Simulation summary

[a mean-field microkinetic model on rev-vdW-DF2 (worse than guessing on published processes)] thermal ALD of Rh on Rh(111) from Rh(C2H4)2(acac), then H2, doses: 10 Pa for 2 s then 100 Pa for 10 s, with 5 s purges, acac: acetylacetonate (remark: this model missed its lab check; the model has no sink for the precursor's carbon, so any that stays limits growth; self-limited growth): net Rh GPC at 200 °C = 1.4 atoms/nm², net Rh GPC at 300 °C = 2.0 atoms/nm², net Rh GPC at 400 °C = 2.4 atoms/nm²